When Y7OsBr12 [R-3] is calculated with r2SCAN+rVV10, the mean Bader basin volume (Y) is 16.2 Å³, the mean Bader basin volume (Os) is 39.1 Å³ and the mean Bader basin volume (Br) is 38.2 Å³. We ran r2SCAN on La2MnPd3Sb4 [P-4m2] and found that its net moment is 0.00 μB per atom.